Calculated properties

crystal & space group & case & method & result \\
\hline
CoCu3Sn4 & No. 123 & - & N12 & electronic DOS in a window of about ±0.2 eV centered on the Fermi energy 0.562 states/eV per atom \\
Pd3Ti2V4 & No. 42 & - & r2SCAN & electronic DOS in a window of about ±0.2 eV centered on the Fermi energy 1.270 states/eV per atom \\
Co5Ru4 & No. 139 & on the lattice of Co5Pt4 & rSCAN & electronic DOS in a window of about ±0.2 eV centered on the Fermi energy 0.893 states/eV per atom; spin polarisation near the Fermi level -19.02 %; maximum spin magnetic moment on a single atom 2.007 μB \\
AuRhSnTi & No. 216 & - & LAK & electronic DOS in a window of about ±0.2 eV centered on the Fermi energy 0.680 states/eV per atom; average Fermi velocity 3.371 10⁵ m/s \\